DFT results

1. Pb8S2TeSe5 in I4/mmm: DFT-PBEsol E_f -0.50 eV atom⁻¹